DFT results

DFT (r2SCAN) run on CaGd4Y11Ru4I20 (space group P1) finished: density = 5.40 g/cm³, cohesive energy = 4.10 eV/atom
DFT (r2SCAN) run on CuMnS4 (space group P21/c) finished: volume = 17.1 Å³/atom
DFT (r2SCAN) run on CaGe2Bi2 (space group R-3m) finished: energy of formation = -0.14 eV/atom
r2SCAN+U+rVV10 run on FeGeF7 (space group C2221) finished: theoretical least direct gap = 3.76 eV
DFT (r2SCAN) run on ZrVGe2 (space group Immm) finished: energy of formation = -0.62 eV/atom
r2SCAN+rVV10 run on ZrAs2Se5 (space group P-1) finished: density = 5.03 g/cm³, energy above competing phases = 17 meV/atom
r2SCAN+rVV10 run on alpha-PbO2-type iridium oxide finished: energy of formation = -0.90 eV/atom; vs experiment: IrO2 (tetragonal, P42/mnm): formation enthalpy = -249.4 kJ/mol (298 K)
r2SCAN+rVV10 run on ErZrSbO5 (space group P2/c) finished: volume = 13.8 Å³/atom
DFT (r2SCAN) run on vanadium monoxide (space group R-3m), (11-3) surface finished: surface energy = 1.74 J/m2
diffusion Monte Carlo on cohesion (with LDA's fixed nodes, against r2SCAN) run on barium zirconium borate (space group R-3) finished: correction by diffusion Monte Carlo to the cohesive energy = -0.03 eV per atom
DFT (r2SCAN) run on WBO4 (space group I41/amd) finished: shear modulus = 126 GPa, Young's modulus = 328 GPa
DFT (r2SCAN) run on Ti3VRu8Ge3Si (space group Pm-3m) finished: shear modulus = 136 GPa, Young's modulus = 347 GPa
r2SCAN+rVV10 run on ScMg3TiSb4 (space group P3m1) finished: energy of formation = -0.59 eV/atom
hybrid DFT (HSE06) run on BaMgO2 (space group P3121) finished: theoretical band gap = 4.71 eV
r2SCAN+rVV10 run on Ag5BiSeS3 (space group P21) finished: density = 7.31 g/cm³, energy above competing phases = 37 meV/atom, cohesive energy = 3.20 eV/atom
r2SCAN+rVV10 run on ScAlMo2Sb2O12 (space group Cmmm) finished: density = 5.89 g/cm³, cohesive energy = 5.68 eV/atom